Calculated properties

- As dangling bond (backed by two Ga) with Se in place of the As near the interface of Al2O3 on As-terminated GaAs(001), 0.7 Å into the GaAs from interface 1, the upper As-terminated (001) face of GaAs against Al2O3: r²SCAN (remark: one site in one model; one charge is only metastable; the carrier is trapped on other atoms nearby; the same calculation in HSE06 missed its lab check) transition level above valence band of GaAs (+1/0) -0.29 eV
- hydroxylated α-cristobalite SiO2(101) (single silanols, 4.9 OH/nm²), reaction O-Al(OH)(OiPr)* + H2O → O-Al(OH)2* + iPrOH (co-reactant's ligand exchange; following O-H* + AlMe2(OiPr) → O-AlMe(OiPr)* + CH4 and then O-AlMe(OiPr)* + H2O → O-Al(OH)(OiPr)* + CH4; the grafted Al is bonded to one O and one OH of the surface), 1.63 nm² cell: rev-vdW-DF2//r2SCAN+rVV10 (remark: not checked against measurements) adsorption energy before reaction (negative if bound) -0.98 eV, reaction energy (from the separated reactants to the separated products) 0.16 eV, reaction energy (from the separated reactants to the adsorbed products, before desorption) -0.76 eV, desorption energy of the gaseous product 0.92 eV
- a single Bi adatom on Zr(0001): RPBE (remark: the same calculation in r2SCAN+rVV10 missed its lab check on barriers; the program warned about an electronic state; the slab's magnetism may be an artefact) hopping diffusion barrier in the easiest direction 0.032 eV
- the aqueous cleavage of the Zr-O bond of ZrF3-OSi(OH)3 (a cluster model of a silicate of Zr) by HF with H3O⁺, 3 further explicit waters, etchant at 1 mol/L, its parts already together, an alternative to the lowest path found, a path on which the metal first binds the new group: r2SCAN-D4/SMD//B3LYP-D4 (remark: this method missed its lab check; the metal has fewer neighbors than in many solids, so may react far more easily than its film; the metal may hold too few waters; ωB97M-V's barriers on metals are below measured ones; forms with a further bridge, which can be much lower, were left out) Gibbs energy barrier at 25 °C (largest rise from the reactants or any minimum reached first) 35.2 kJ/mol
- 4H-polytype SiC(0001) otherwise covered by H, reaction H(g) + CH3* → CH2* + H2(g) (abstraction by a radical) at a surface Si atom, a neighbouring Si bears H, 0.98 nm² cell: transition-state theory on rev-vdW-DF2//r2SCAN+rVV10 (remark: r2SCAN+rVV10 missed its lab check on barriers) log10 of the rate of crossing the barrier in s⁻¹ (from the gas at 1 Torr, per free site, 1100 °C) 4.8, log10 of the rate of crossing the barrier in s⁻¹ (from the gas at 1 Torr, per free site, 1350 °C) 4.9, log10 of the rate of crossing the barrier in s⁻¹ (from the gas at 1 Torr, per free site, 1600 °C) 4.9
- one Pd atom on an otherwise adsorbate-free monoclinic HfO2(-111) slab: GGA-PBEsol (remark: the same calculation in r2SCAN+rVV10 missed its lab check on barriers) hopping diffusion barrier in the easiest direction 0.647 eV
- hydrogenated amorphous silicon carbide (SiC:H) with 42% H (modelled as Si40C44H60), reaction Si-H + H2S → Si-SH + H2 of one molecule with one Si-H bond, at one 1.5 Å bond picked for a low transition state, with the attacked Si bonded to 1 H and 3 C, and the leaving H to 1 Si: rev-vdW-DF2 on r2SCAN+rVV10 geometries (remark: barely checked against measurements; the glass is a bond-switching model; probably about 0.2 eV too low, to judge by coupled cluster on molecules) transition-state energy (relative to the free gas and the empty glass) 1.42 eV, activation barrier (from the molecule's lowest state beside the bond) 1.41 eV
- hexagonal La2O3 (P-3m1), interstitial H next to interstitial O, charge -1, at a 6-fold site of O, C2h symmetry: HSE06 at r2SCAN's lattice (remark: the structure may be metastable in r2SCAN) mean distance from H to 2 O neighbours (for the defect's H, 70-site cell, one k-point) 1.160 Å, distance H···O (to the nearest acceptor that the defect's H faces, 70-site cell, one k-point) 1.161 Å, bond length O-H (the shortest at the defect, 70-site cell, one k-point) 1.159 Å
- amorphous In2O3, O atom (bonded to 4 In; 3.97 Å from the defect) at interstitial H (charge -1; as a hydroxyl; nearest metals In at 2.4 Å, In at 2.6 Å, In at 2.6 Å, In at 2.9 Å and In at 2.9 Å): r²SCAN (remark: such values missed their lab check; a learned potential made the glass; it may ionize in a larger cell; metals trap two of the electrons, and in HSE06 such forms are almost never as stable as charge +1; includes a lasting rearrangement of the glass; the sign means little, as η is near 1) quadrupole coupling C_Q of ¹⁷O -1.57 MHz, field-gradient asymmetry η 0.96
- aqueous cleavage of the Si-O bond of Si(CH2NH2)(OH)2-OSiH3 (a cluster model of a low-k film or a silane's monolayer) by OH⁻, 3 further explicit waters, etchant at 1 mol/L, associative path: PBE0-D3(BJ)/SMD//B3LYP-D4 (remark: this method missed its lab check) Gibbs energy of the reactant complex relative to the separated reactants (25 °C) -21.4 kJ/mol, Gibbs energy of the first transition state relative to the separated reactants (Si-O forms and H transfer, 25 °C) 43.1 kJ/mol, Gibbs energy of the intermediate relative to the separated reactants (adduct, 25 °C) 12.5 kJ/mol, Gibbs energy of the second transition state relative to the separated reactants (Si-O breaks, 25 °C) 29.1 kJ/mol, Gibbs energy of the product complex relative to the separated reactants (25 °C) -16.3 kJ/mol
- the reactant complex of the gas-phase oxidative addition MoBr4 + CH3CH2I → Mo(C2H5)Br4I, triplet: PBE0-D3(BJ)//ωB97X-D3(BJ) (remark: not checked against measurements) enthalpy at 298 K relative to the separated reactants -36.0 kJ/mol
- near-interface Hf_Zn in an a-HfO2/a-InGaZn4O7 stack, 7.0 Å into the amorphous InGaZn4O7 from interface 1, at a site bonded to 4 O: TASK (remark: one site in one model; shallow levels aren't counted) stable charge across the gap of amorphous InGaZn4O7 2 e
- amorphous InGaO_x (In/Ga = 1/2), Ga atom (bonded to 5 O; 2.72 Å from the defect) at an O vacancy holding two H (charge +2; as one H on metal and a hydroxyl; the missing O was bonded to 2 In and 1 Ga; nearest metals Ga at 1.9 Å, In at 2.3 Å, In at 2.4 Å, In at 3.4 Å and Ga at 3.5 Å): r²SCAN (remark: not checked against measurements; a learned potential made the glass; includes a lasting rearrangement of the glass; without the cell's charged background, about 0.2 eV higher per unit of positive charge; with the core hole its sign may differ) initial-state Ga 1s binding-energy shift (relative to its element's mean in the defect-free film) 0.05 eV, initial-state Ga 1s binding-energy shift (relative to the same atom without the defect) -0.31 eV
- Zn2SnO4 (P4122), with 12.5% of Zn replaced by Sb (3.1 × 10^21 cm^-3), periodic array of neutral dopants, site beside 4 O, at the undoped r2SCAN lattice, site symmetry 2, no spin-orbit coupling: TASK on r2SCAN geometries (remark: not checked against measurements) spectral weight kept by the unfolded band (at the Fermi surface) 66 %, share of the band on Sb (at the Fermi surface) 11 %, share of the band on the replaced atom before doping (at the Fermi surface) 3.1 %
- cubic O3Y2, N replacing O, net spin 2 μB at charge +3 and 1 μB at charge +2: r²SCAN (remark: it has rearranged away from the named sites; one charge is never the lowest (negative U); the host also self-traps holes; such energies were too low in their lab check) vertical photoionization energy (hole release from charge +3) 1.63 eV
- thermal ALD of Co on Co(0001) from CoCp2 and H2O, doses: 10 Pa for 2 s then 100 Pa for 10 s, with 5 s purges: a mean-field microkinetic model on r2SCAN+rVV10//rev-vdW-DF2 (worse than guessing on published processes) (remark: this model missed its lab check; the model has no sink for the precursor's carbon, so any that stays limits growth) lowest temperature of the ALD window (scanned from 50 to 400 °C) 375 °C
- thermal ALD of NiAl on Al-terminated NiAl(100) from Ni(EtCp)2, then Al(CH3)2Cl, then H2, doses: 10 Pa for 2 s then 100 Pa for 10 s then 100 Pa for 10 s, with 5 s purges: a mean-field microkinetic model on RPBE//rev-vdW-DF2 (worse than guessing on published processes) (remark: this model missed its lab check; the model has no sink for the precursor's carbon, so any that stays limits growth; no growth of NiAl, with solid C favoured; that may be false, as this functional puts deposition too far uphill) net Al growth per cycle (200 °C) 0.00 atoms/nm², net Ni growth per cycle (200 °C) 0.00 atoms/nm²
- Ni3Si (Pm-3m), Be migration by the vacancy mechanism, on Ni's site, paired with a vacancy of Ni: r²SCAN (remark: not checked against measurements; an upper bound; activation energies built on it missed their lab check) migration barrier (in all three dimensions) 1.11 eV, top of the highest hop in which the guest moves (above the lowest guest-vacancy pair) 0.91 eV
- bare InAs(110), band of the symmetric C-H stretch of CH3 bonded to Si (3 modes per cell) at the reacting site after the step SiMe3(NMe2) → SiMe3* + NMe2*, 1.6 nm² cell: rev-vdW-DF2 (remark: the product may have lower forms) mean length of the stretching bonds 1.104 Å
- In-Ga-Zn oxide (amorphous, 1:1:2 metal atomic ratio), O atom (bonded to 1 In, 1 Ga and 1 Zn; 2.93 Å from the defect) at an O vacancy with one H 2.4 Å away (charge -1; as H on metal; the missing O was bonded to 1 In, 1 Ga and 2 Zn; the metals nearest to the vacant site are Zn at 1.5 Å, Zn at 1.6 Å, In at 2.0 Å, Ga at 3.0 Å and Ga at 3.6 Å): r²SCAN (remark: such values missed their lab check; a learned potential made the glass; it may ionize in a larger cell; metals trap two of the electrons, and in HSE06 such forms are almost never as stable as charge +1; includes a lasting rearrangement of the glass) quadrupole coupling C_Q of ¹⁷O 4.22 MHz, field-gradient asymmetry η 0.23
- cubic BN, complex of Be replacing B and the N vacancy, charge -1, spin 1/2, about Cs symmetry, nucleus: B with 4 N at 1.54 to 1.57 Å, 2.48 Å from the atom with the most spin, mean of 2 alike: DD-PBE0 on HSE06 geometries isotropic ¹¹B hyperfine coupling a 18.2 MHz, axial ¹¹B hyperfine coupling b (A∥ = a + 2b) 1.80 MHz, quadrupole coupling eQVzz/h of ¹¹B -0.26 MHz, net spin on the atom (in its Voronoi cell) 0.018 electrons
- In-Ga-Zn oxide (amorphous, 1:4:1 metal atomic ratio), In atom (with a share of the trapped electrons; neighbours O at 2.25, 2.30, 2.35 and 2.44 Å; nearest metal Zn at 3.21 Å; 2.29 Å from the defect) at an O vacancy (charge 0; the missing O was bonded to 1 In, 1 Ga and 1 Zn; nearest metals In at 2.3 Å, Zn at 2.3 Å, Ga at 2.6 Å, Ga at 2.6 Å and Zn at 3.2 Å): r²SCAN (remark: such values missed their lab check, which had only other elements; a learned potential made the glass; it may ionize in a larger cell; includes a lasting rearrangement of the glass) quadrupole coupling C_Q of ¹¹⁵In 199 MHz, field-gradient asymmetry η 0.33
- uncovered (110) face of molybdenum, intact adsorbed BH3, coverage 0.89 per nm²: r2SCAN on r2SCAN+rVV10 geometries work function with the adsorbate 4.56 eV
- zinc-blende GaP (F-43m), Nb replacing Ga, net spin 1 μB at charge +1 and 2 μB at charge 0: HSE (remark: such values missed their lab check) relaxation energy (charge +1, from the geometry of charge 0) 0.12 eV, Huang Rhys factor (charge +1, from the geometry of charge 0) 4.4, effective phonon energy (charge +1, along the +1/0 configuration coordinate) 25 meV, relaxation energy (charge 0, from the geometry of charge +1) 0.12 eV, Huang Rhys factor (charge 0, from the geometry of charge +1) 4.4, effective phonon energy (charge 0, along the +1/0 configuration coordinate) 26 meV
- Si monomer on Fe(100): transition-state theory on r2SCAN+rVV10 with RPBE's prefactor (remark: this method missed its lab check on barriers) rate per path of hopping in the easiest direction (25 °C) 4e-10 s⁻¹, rate per path of hopping in the easiest direction (100 °C) 1.1e-05 s⁻¹, rate per path of hopping in the easiest direction (250 °C) 1.4 s⁻¹, rate per path of hopping in the easiest direction (400 °C) 890 s⁻¹
- AsGeSe (Pnna), Ru at an interstitial site: DD-RSH-CAM (remark: a lower state may be missing; a further charge may be stable; this method missed its lab check) highest stable charge 2 e
- gaseous Ge2H6, name: digermane: binary-encounter-Bethe (BEB) theory on G0W0 levels//ωB97X-D3(BJ) (remark: not checked against measurements) electron energy at the peak of the ionization cross section 56 eV
- the aqueous oxidation of the Si-Si bond of Si(SiH3)(OH)2-SiH3 (a cluster model of silicon) by HO2⁻, 2 further explicit waters, etchant at 1 mol/L, multistep oxidation: PBE0-D3(BJ)/SMD//B3LYP-D4 (remark: this method missed its lab check) Gibbs energy barrier at 25 °C (largest rise from the reactants or any minimum reached first) 29.2 kJ/mol, log10 of the Eyring rate per bond in s⁻¹ (25 °C, 1 mol/L of etchant) 7.7
- silicon-germanium bond oxidation by an aqueous etchant of H2O2 plus NH3 in the Si(GeH3)2(OH)-GeH3 cluster used to model SiGe, 3 further explicit waters, etchant at 1 mol/L, its parts already together, multistep oxidation: r2SCAN-D4/SMD//B3LYP-D4 (remark: this method missed its lab check; ωB97M-V's barriers for Ge and SiGe are far above those from measured etch rates) Gibbs energy barrier at 25 °C (largest rise from the reactants or any minimum reached first) 61.4 kJ/mol, log10 of the Eyring rate per bond in s⁻¹ (25 °C, 1 mol/L of preassociated etchant) 2.0
- a 6-atom Zn cluster on monolayer MoSe2, lowest form found, unreacted with the surface: GGA-PBEsol (remark: the same calculation in r2SCAN+rVV10 missed its lab check; a larger cell may hold a lower, longer shape) binding energy per atom against isolated adatoms (positive if bound) 0.42 eV, energy to detach one atom as an isolated adatom 0.74 eV, energy per atom relative to the bulk metal 0.99 eV, binding energy per atom against free atoms (positive if bound) 0.60 eV, energy to split into adsorbed clusters of 4 and 2 atoms 0.96 eV, energy to split into adsorbed clusters of 3 and 3 atoms 0.82 eV
- MoS2, recoiling Mo atom, 2H polytype, bonded to 6 S, 150-atom cell at 0 K, at r2SCAN+rVV10's lattice, kicked about 3° off [10-10], 65° from pointing at a bonded neighbour, on a line that passes 1.4 Å from the Mo atom 2.8 Å ahead, one trajectory after a recoil of 51.4 eV: PBEsol on r2SCAN geometries (remark: not checked against measurements) potential energy over the perfect crystal's (at the trajectory's highest frame) 38.40 eV
- aqueous species SiF3–SiH2CH3, before any attack on the bond shown by the dash: B3LYP-D4/C-PCM Si-Si distance (bond to the leaving group) 2.337 Å